First-principles data

compound  space group  method  calculated direct band gap [eV]
In2Ga3AlN6  Cm  HSE06@PBE  2.147
cesium gold gallium chloride Cs₂AuGaCl₆  Fm3̄m  HSE03  0.251